Simulation summary

Stillinger-Weber (force field) gives a two-dimensional crystal of W2MoTe3SSe2 a mixing energy relative to isostructural W2MoS4Se2 and W2MoTe4Se2 sheets of 59.23 meV atom⁻¹. Stillinger-Weber (force field) predicts that a two-dimensional crystal of W2MoTeS3Se2 has a mixing energy relative to isostructural W2MoS4Se2 and W2MoTe4Se2 sheets of -11.45 meV atom⁻¹.